| formula | symmetry | system | method | remark | result |
|---|---|---|---|---|---|
| sodium lithium barium hydride NaLiBa$_2$H$_6$ | #123 | neutral vacant Na site, calculated in a cell of 40 atoms | LDA | - | calculated widest gap in the density of states around E$_F$ 1.865 eV; calculated HOMO-LUMO energy gap ΔE$_{HL}$ 0.000 eV |
| Ba$_7$Sb$_4$O | #12 | - | SevenNet-l3i5 (machine-learned potential) | without LO-TO splitting | highest-frequency Γ mode without LO–TO splitting 306 cm-1 |
| Hg$_3$STe$_2$ | #36 | (100) facet, 20.0 Å thick film | r²SCAN | - | VBM depth below vacuum 5.20 eV |
| hafnium tantalum germanide HfTaGe | #139 | Si-on-Ge substitution, 1 of 10 replaced | r²SCAN | - | density of electronic states g(E) within roughly 0.4 eV on either side of the Fermi level 0.416 states/eV per atom |
| intermetallic NbRh | #11 | (001) facet, 9.7 Å thick film | PBEsol | - | WF 4.10 eV |
| intermetallic MnAl$_3$ | #136 | (100) facet, 15.5 Å thick film | HSE06 | - | net magnetic moment μ 0.56 μB per atom |
| Sc4GeO8 | C2/m | (100) surface, 15.1 Å film | HSE06 | - | calculated bandgap 4.66 eV |
| intermetallic TiRu$_3$RhAl$_3$ | #99 | (110) facet, 8.5 Å thick film | SevenNet-0 (machine-learned potential) | - | specific surface energy 2.00 J m-2 |
| intermetallic Sr$_2$Ir$_3$AgSn$_4$ | #115 | - | PBEsol | - | density of electronic states g(E) within roughly 0.4 eV on either side of the Fermi level 0.604 states/eV per atom |
| SrHf3N4 | P63/mmc | - | HSE06 | - | density of electronic states g(E) within roughly 0.4 eV on either side of the Fermi level 0.211 states/eV per atom |
| MgAg2SiS4 | I-42m | (100) surface, 5.5 Å film | HSE06 | - | EA 3.04 eV |
| cesium potassium bromide CsK$_2$Br$_3$ | #164 | Se-on-Br substitution (next to 6 K), 1 of 12 replaced | PBEsol | - | substitution energy E$_{sub}$ 3.11 eV |